We ran r²SCAN-D4//ωB97X-D3(BJ) on the gas-phase ion-pair formation e⁻ + C3F8 → n-C3F7⁺ + F⁻ + e⁻ (parent molecule: octafluoropropane) (remark: not checked against measurements) and found that its thermodynamic threshold (T = 0 K) is 11.05 eV.
When Ag⁻ formation via the gas-phase ion-pair process Ag(C2H4) + e → Ag⁻ + C2H4⁺ + e is calculated with ωB97M-V//ωB97X-D3(BJ) (remark: not checked against measurements), the thermodynamic threshold (T = 0 K) is 9.23 eV.
We ran ωB97M-V//ωB97X-D3(BJ) on the gas-phase ion-pair formation e⁻ + NEt → C2H5⁻ + N⁺ + e⁻ (parent molecule: ethylnitrene) (remark: not checked against measurements) and found that its thermodynamic threshold (T = 0 K) is 17.96 eV.
We ran ωB97M-V//ωB97X-D3(BJ) on the I⁻ + CBrI⁺ ion-pair channel of gas-phase CBrI2 under electron impact (remark: not checked against measurements) and found that its thermodynamic threshold (T = 0 K) is 7.31 eV.
We ran CCSD(T)//ωB97X-D3(BJ) on the gas-phase electron-impact dissociative ionization e + ReI4 → ReI3⁺ + I + 2e (remark: not checked against measurements) and found that its thermodynamic threshold (T = 0 K) is 9.68 eV.
We ran CCSD(T)//ωB97X-D3(BJ) on the gas-phase ion-pair formation e⁻ + P(OEt)2 → P(OEt)⁻ + OEt⁺ (rearranged) + e⁻ (remark: not checked against measurements) and found that its thermodynamic threshold (T = 0 K) is 9.25 eV.
When the gas-phase dissociative ionization e⁻ + NEtMe2 → NMe2 + C2H5⁺ + 2 e⁻ (parent molecule: ethyldimethylamine) is calculated with ωB97M-V//ωB97X-D3(BJ), the thermodynamic threshold (T = 0 K) is 11.25 eV.
We ran PBE0-D3(BJ)//ωB97X-D3(BJ) on the gas-phase dissociative ionization e⁻ + GaH2(OEt) → GaH2⁺ + OEt + 2 e⁻ (remark: not checked against measurements; a structure keeps a stray imaginary mode) and found that its thermodynamic threshold (T = 0 K) is 10.82 eV.
When the fragmentation of gaseous Ir(CO) into Ir⁻ and CO upon electron attachment is calculated with B2GP-PLYP-D3(BJ)//ωB97X-D3(BJ) (remark: not checked against measurements), the thermodynamic threshold (T = 0 K) is 1.42 eV.
When the gas-phase dissociative ionization e⁻ + GeMe2(NH2) → GeMe(NH2)⁺ + CH3 + 2 e⁻ is calculated with CCSD(T)//ωB97X-D3(BJ) (remark: not checked against measurements), the thermodynamic threshold (T = 0 K) is 9.69 eV.
We ran B2GP-PLYP-D3(BJ)//ωB97X-D3(BJ) on the gas-phase electron-impact dissociative ionization e + SnCl2Br2 → SnClBr2⁺ + Cl + 2e (remark: not checked against measurements) and found that its thermodynamic threshold (T = 0 K) is 11.80 eV.
When dissociative electron ionisation of isolated Si3Cl8 to SiCl3SiClSiCl3⁺ + Cl + 2e⁻ (cation rearranged) (parent molecule: octachlorotrisilane) is calculated with B2GP-PLYP-D3(BJ)//ωB97X-D3(BJ) (remark: not checked against measurements), the thermodynamic threshold (T = 0 K) is 11.94 eV.